First-principles data

polar o-phase (Pca21) ZrO2 (011) film with 8 layers of metal ions and vacuum on both sides, polarization axis c, +3% applied biaxial strain, 1 OH⁻ bound to the positively poled surface and as many H⁺ to the negatively poled one per 40 Å² cell by r2SCAN+rVV10 (remark: not checked against measurements; includes the effect of the field from its faces' net charge) -> half the slab's total excess 2D stress along the 5.43 Å lattice vector (tensile positive) -0.09 N/m, surface excess stress per side of the slab, at right angles to the 5.43 Å cell axis (negative if compressive) 3.25 N/m, excess shear stress abs(σ12) per slab surface (axis 1 along the 5.43 Å lattice vector) 0.13 N/m